First-principles data

| crystal | space group | method | result |
|---|---|---|---|
| EuTi(BO3)2 | No. 148 | r2SCAN | Ti quadrupolar coupling magnitude 2.15 MHz; highest-frequency Ti NQR line 0.461 MHz; principal component of the electric field gradient at the boron site 2.73 ×10²¹ V/m²; asymmetry parameter of the electric field gradient at B 0.00; B quadrupolar coupling magnitude 2.68 MHz; highest-frequency B NQR line 1.34 MHz |
| LiMgPdSb | F-43m | r2SCAN | g(EF) 0.097 per eV per atom |
| EuTiF6 | No. 225 | r2SCAN | local magnetic moment on Eu 6.52 μB; local magnetic moment on Ti 0.22 μB |
| LiAg4F7 | No. 1 | HSE06 | computed minimum direct energy gap 1.75 eV |